First-principles data

According to rev-vdW-DF2, the Ru(10-15) surface with adsorbed Ru(acac)3 (acac: acetylacetonate) has a ΔE_ZPE,ads of -0.08 eV, a Bader net charge Q_ads of -1.21 e, an adsorption-induced work function change at a coverage of one adsorbate per 1.69 nm² of -1.26 eV and a maximum harmonic vibrational wavenumber of the adsorbate of 3108 1/cm.

At the rev-vdW-DF2 level, NO* on Al-terminated RuAl(100) shows a ΔE_ZPE,ads of 0.04 eV, a Bader net charge Q_ads of -2.38 e, an adsorption-induced work function change at a coverage of one adsorbate per 1.07 nm² of 0.41 eV and a maximum harmonic vibrational wavenumber of the adsorbate of 627 1/cm.

At the rev-vdW-DF2 level, NH3 adsorbed on Al/Co-terminated CoAl(110) shows a ΔE_ZPE,ads of 0.11 eV, a Bader net charge Q_ads of 0.10 e, an adsorption-induced work function change at a coverage of one adsorbate per 0.91 nm² of -0.91 eV and a maximum harmonic vibrational wavenumber of the adsorbate of 3425 1/cm.

According to rev-vdW-DF2, CH3N(CH3)CHCH2 on a NiSi(010) surface terminated by both Ni and Si atoms (indexed with b < a < c) has a ΔE_ZPE,ads of 0.06 eV, a Bader net charge Q_ads of -1.12 e, an adsorption-induced work function change at a coverage of one adsorbate per 1.16 nm² of -0.91 eV and a maximum harmonic vibrational wavenumber of the adsorbate of 3036 1/cm.

According to rev-vdW-DF2, WH2Cp2 adsorbed on W(110) (remark: some starts fell apart, so it may be short-lived) has a ΔE_ZPE,ads of -0.15 eV, a Bader net charge Q_ads of -1.32 e, an adsorption-induced work function change at a coverage of one adsorbate per 1.78 nm² of -1.00 eV and a maximum harmonic vibrational wavenumber of the adsorbate of 3155 1/cm.

At the rev-vdW-DF2 level, atomic Cl adsorbed on Ir(111) shows a ΔE_ZPE,ads of 0.03 eV, a Bader net charge Q_ads of -0.32 e, an adsorption-induced work function change at a coverage of one adsorbate per 1.03 nm² of -0.20 eV and a maximum harmonic vibrational wavenumber of the adsorbate of 223 1/cm.

According to rev-vdW-DF2, Rh(MeCp)(chd) adsorbed on Rh(111) (chd: 1,3-cyclohexadiene) has a ΔE_ZPE,ads of -0.08 eV, a Bader net charge Q_ads of 0.19 e, an adsorption-induced work function change at a coverage of one adsorbate per 1.57 nm² of -1.56 eV and a maximum harmonic vibrational wavenumber of the adsorbate of 3099 1/cm.

At the rev-vdW-DF2 level, RhF4 adsorbed on Al/Rh-terminated RhAl(110) shows a ΔE_ZPE,ads of 0.02 eV, a Bader net charge Q_ads of -2.24 e, an adsorption-induced work function change at a coverage of one adsorbate per 1.01 nm² of 0.31 eV and a maximum harmonic vibrational wavenumber of the adsorbate of 386 1/cm.